Calculations on the reaction P=O + HCl → P(Cl)-OH of one molecule with one P=O bond in glassy phosphosilicate network of composition Si₃₂P₄O₇₄ with 0.125 P atoms per Si (at one 1.45 Å bond picked for a low transition state and for a low product, with the attacked P bonded to 4 O, and the double bond's O to 1 P, at the transition state) with r2SCAN+rVV10 (remark: the glass is a bond-switching model; a higher saddle may lie on the way) yield a distance between the attacked P and the O of the double bond of 1.54 Å, a distance of the molecule's chlorine atom from the attacked phosphorus atom of 2.71 Å, a distance between the attacking molecule's chlorine and the transferring hydrogen of 1.93 Å and a distance between the O of the double bond and the transferred H of 1.01 Å.